{"formula": "Mn3Pd11", "sg": "C2/m", "xc": "PBEsol", "mean distance from the Pd site to its 12 nearest neighbours [Å]": 2.733}
{"formula": "Pd8InSn2", "sg": "C2/m", "xc": "PBEsol", "mean distance from the Pd site to its 12 nearest neighbours [Å]": 2.836}